First-principles data

r²SCAN predicts that CaYScO<sub>4</sub> in Pnma has a magnetic moment of 0.00 μB per atom.
r²SCAN+rVV10 predicts that Ti<sub>2</sub>MoTe<sub>2</sub>S<sub>4</sub> in P2<sub>1</sub>/m has a magnetic moment of 0.00 μB per atom.
r²SCAN gives NaCa2LaFe2O6(TeO3) in P21 a magnetic moment of 0.00 μB per atom.
r²SCAN gives ZnF<sub>2</sub>·H<sub>2</sub>O in Cmcm a magnetic moment of 0.00 μB per atom.
r²SCAN predicts that Ti<sub>2</sub>InB<sub>2</sub> in P-6m2 has a magnetic moment of 0.00 μB per atom.
r²SCAN predicts that L10 PdZn has a magnetic moment of 0.00 μB per atom.
r²SCAN predicts that K4Li2CaSiAs4 in I-42m has a magnetic moment of 0.00 μB per atom.
r²SCAN+rVV10 predicts that molybdenum dinitride in Fd-3m has a magnetic moment of 0.00 μB per atom.
optB86b-vdW predicts that Pt<sub>14</sub>Te<sub>25</sub> in P3 has a magnetic moment of 0.00 μB per atom.
GGA-PBEsol gives Ga<sub>5</sub>Al<sub>3</sub>GeO<sub>14</sub> in P1 a magnetic moment of 0.00 μB per atom.
r²SCAN predicts that Ba<sub>2</sub>HfSiO<sub>6</sub> in Fm-3m has a magnetic moment of 0.00 μB per atom.
r²SCAN predicts that NaY<sub>3</sub>C<sub>2</sub> in P6<sub>3</sub>/mmc has a magnetic moment of 0.00 μB per atom.
r²SCAN+rVV10 gives tantalum oxytribromide in C2/m a magnetic moment of 0.00 μB per atom.
r²SCAN predicts that Ba<sub>3</sub>Cu<sub>4</sub>Si<sub>2</sub> in Cmmm has a magnetic moment of 0.00 μB per atom.
HSE06+D3 predicts that Cs<sub>4</sub>Zn<sub>3</sub>As<sub>2</sub>S<sub>2</sub> in C2/m has a magnetic moment of 0.00 μB per atom.
r²SCAN gives La<sub>2</sub>AgPO<sub>2</sub> in C2/m a magnetic moment of 0.00 μB per atom.